Simulation summary

[DFT-r2SCAN] cubic Hf2TiN4 (Fd-3m): mean atomic volume = 12.5 Å3/atom
[r2SCAN+U] rhombohedral VSiF6 (R-3): mean atomic volume = 11.5 Å3/atom